DFT results

When F_O in alpha-beryllium oxide is calculated with r2SCAN with HSE06 band edges (remark: further charges may be stable), the free-to-bound emission linewidth at 300 K (hole capture in charge state -1) is 1.17 eV.

When Y on Zr's site next to Y on Zr's site in monoclinic ZrO2 (space group P21/c) is calculated with PBE0, the (2−/0) transition level above the valence band is 1.52 eV.

When the Vac_O–N_O pair in rhombohedral LAO (space group #167) is calculated with HSE06 hybrid DFT (remark: N_O–v_O(+6) may not be converged), the magnetic moment (q = +6) is 1 μ_B.

When Si on As's site in Zn2As2O7 (space group C2/c) (site 8f at 0.24 0.02 0.54) is calculated with r2SCAN with HSE06 band edges (remark: further charges may be stable), the (−/0) acceptor level above the valence band is 1.36 eV and the (−/0) acceptor level below the conduction band is 2.83 eV.

We ran r2SCAN+rVV10 on the (210) surface of Ba4TiAs4 (space group P-43n) (ending in As (out of Ba5As2) over Ba, As, Ba2As (out of Ba5As), Ti, 4 Ba (out of Ba5As) and As, from the bulk band edges) and found that its electron affinity χ is 2.2 eV.

When Ruᵢ in ordered PbZr₀.₅Ti₀.₅O₃ (space group #160) is calculated with DD-RSH-CAM (remark: further charges may be stable), the (0/+) donor level above the valence band is 3.11 eV and the (0/+) donor level below the conduction band is 1.24 eV.

We ran HSE06 hybrid DFT on the Gaᵢ–B_Ga pair in gallium nitride (remark: the host may rearrange around B_Ga–Ga_i(-1)) and found that its complex binding energy (B_Ga⁰ + Gaᵢ⁺ + 2 e⁻ → (B_Ga-Gaᵢ)⁻, positive = bound) is 3.71 eV.

When the Hf_In–F_O pair in bixbyite indium(III) oxide is calculated with r2SCAN meta-GGA, the lowest energy found at a separation of 4.78 Å relative to the nearest-neighbor pair (charge state +2) is -0.20 eV and the lowest energy found at a separation of 4.98 Å relative to the nearest-neighbor pair (charge state +2) is -0.22 eV.

When Hᵢ in lithium niobite (space group #194) is calculated with r2SCAN with HSE06 band edges, the (0/+) donor level above the valence band is 1.50 eV, the (0/+) donor level below the conduction band is 0.90 eV, the (−/0) acceptor level above the valence band is 2.06 eV and the (−/0) acceptor level below the conduction band is 0.35 eV.

When SnTaSe₄ (space group #12) is calculated with r2SCAN+rVV10, the formation energy from the elements is -0.6 eV per atom.

We ran r2SCAN meta-GGA on the BaY₄S₆ (001) surface (space group #63) (terminated by half a layer of BaS, with S beneath) and found that its WF is 3.0 eV.

We ran r2SCAN meta-GGA on the ordered inverse spinel magnesium orthostannate (100) surface (space group #91) (terminated by half a layer of O, with half a layer of Mg, half a layer of O and MgSn beneath) and found that its Δz of surface O (positive away from the slab center) is -0.45 Å.